amorphous SiO2 with 4.1×10¹⁴ OH/cm², reaction Ru(tmm)(CO)3 → Ru(tmm)(CO)2* + CO (Ru(tmm)(CO)3 = tricarbonyl(trimethylenemethane)ruthenium) at a full inhibitor layer of 1,3-dimethylimidazol-2-ylidene (bound by IMe + H* → C5H9N2*; 0.7 per nm²), 1.45 nm² supercell, gas pressure 10 Pa | transition-state theory on optB88-vdW//r2SCAN+rVV10 (remark: not checked against measurements; from a constrained structure, not a true saddle; one patch of a glass that a learned potential made; the slab has a lower form; with estimated vibrations) | Arrhenius activation energy of the reaction from the adsorbed state (250 °C) 1.59 eV | log10 of the rate constant of the reaction from the adsorbed state in s⁻¹ (250 °C) -3.4 | log10 of the reverse rate constant in s⁻¹ (250 °C) 6.4 | log10 of the reaction probability per collision (250 °C) -13.4
InGaZnO4 (R3m) with W on 11.1% of the In sites (1.4×10²¹ cm⁻³), crystal with Ga and Zn in separate layers, periodic array of neutral dopants, at the undoped r2SCAN lattice, site symmetry m, no spin-orbit coupling | LAK on r2SCAN geometries (remark: not checked against measurements; dopant states pin the Fermi level, so the carrier count is an estimate) | Fermi level above the conduction band edge (undoped host with as many electrons in rigid bands) 0.750 eV | density of states at the Fermi level (undoped host with as many electrons in rigid bands) 1.1e+21 per eV per cm³
O vacancy in the near-interface region of SiO2 on polar-face 4H-SiC, 2.6 Å into the amorphous SiO2 from interface 1, the Si face, (0001), of 4H-SiC against SiO2, at a site bonded to 2 Si, Fermi level at the VBM of 4H-SiC, against O2 molecules | HISS (remark: one site in one model; not checked against measurements) | formation energy (charge 0) 5.80 eV
gas-phase dissociative electron attachment e⁻ + cod → C8H11 (SMILES [CH]1/C=C\CC/C=C\C1) + H⁻, parent molecule: 1,5-cyclooctadiene | CCSD(T)//ωB97X-D3(BJ) (remark: not checked against measurements) | thermochemical threshold energy at 0 K 2.92 eV
clean (001)-oriented C54 TiSi2 surface, surface Si atom (bonded to 2 Si and 4 Ti; 0.1 Å below the surface's top heavy atom; one of 16 alike) | RPBE ΔSCF on r2SCAN+rVV10 geometries (remark: its lab check passed, but had no case like this; the thin slab distorts; the surface is metastable, as it has a lower form) | core-level Si 2p3/2 binding energy (from the Fermi level, calibrated to one measured line) 99.13 eV | core-level Si 2p3/2 binding-energy shift (relative to the substrate's own line) 0.05 eV
Y-doped tetragonal (P42/nmc) HfO2 with Y on 12.5% of cation sites and compensating vacancies on 3.12% of O sites, ε_xx = ε_yy = +2% referred to the polar phase's (111) plane, this phase's own lowest-energy orientation, one SQS realization, Hf28Y4O62 | r2SCAN+rVV10 (remark: the tetragonal cell is distorted, and is tetragonal only on average) | mean Born effective charge of Y 3.93 e | mean Born effective charge of Hf 5.16 e | mean Born effective charge of O -2.58 e
the fcc Cu(111) / 4 atomic planes of hcp Ru(0001) / fcc Cu(111) junction, listed from the bottom up, matched at 13:12:13 surface cells, strained by up to 1.8%, each crystal's close-packed rows turned from the last one's by 16° then 16°, the two leads aligned | r2SCAN (remark: an idealized interface) | net Bader charge per area of the lower Cu 0.3 e/nm² | net Bader charge per area of the Ru -0.5 e/nm² | net Bader charge per area of the upper Cu 0.3 e/nm²
amorphous In-Ga oxide (In:Ga = 1:5), O atom (bonded to 3 Ga; 2.53 Å from the defect) at an O vacancy (charge 0; the missing O was bonded to 3 Ga; nearest metals Ga at 1.5 Å, Ga at 1.6 Å, Ga at 2.3 Å, In at 3.1 Å and Ga at 3.4 Å) | LAK on r2SCAN geometries (remark: such values missed their lab check; a learned potential made the glass) | quadrupole coupling C_Q of ¹⁷O 5.86 MHz